{"compound": "HfO₂ (amorphous, 6.7 surface F per nm²)", "system": "MoCl5 adsorbed on a full inhibitor layer of butanethiol (bound by BuSH + F* → C4H9S* + HF; 4.2 per nm²), less one molecule per cell,, at a gas pressure of 10 Pa, in a 1.19 nm² simulation cell", "method": "transition-state theory on HSE06-D3(BJ)//r²SCAN+rVV10", "remark": "not checked against measurements; one patch of a glass that a learned potential made; the slab has a lower form; with estimated vibrations", "base-10 logarithm of the equilibrium fractional coverage of the intact adsorbate at 400 °C, without reactions": -6.2}